First-principles data

crystal	space group	case	method	result
Lu10CuAu	I4/mmm	uniaxially strained by +2.4% along [001]	HSE	calculated band gap 0.00 eV
Sr2PbGeO4	Pmm2	-	r²SCAN	ΔH_f -2.13 eV per atom
BaMgB2O5	C2	+1% biaxial strain parallel to (100), zero out-of-plane strain	r2SCAN+D3(BJ)	E_strained − E_unstrained 1.188 meV atom⁻¹; avg. in-plane stress (+ = tension) 1.438 GPa
Sr3PBr3	Pm-3m	-	SG4	volume 33.0 A^3/atom
CdZrAg	P63/mmc	-	r²SCAN	volume 19.6 A^3/atom
pyrochlore Lu2Ti2O7	Fd-3m	pressure: 1.5 GPa	GGA-PBEsol	volume 11.2 A^3/atom
BaMg4Ga2Si	P4/mmm	-	vdW-DF3-opt1	electronic DOS in a window of about ±0.2 eV centered on the Fermi energy 0.342 states/eV per atom
CuAuAgIn	I-4m2	-	MACE-MPA-0 (machine-learned potential)	stiffness matrix element C44 27.98 GPa; VRH Poisson's ratio 0.402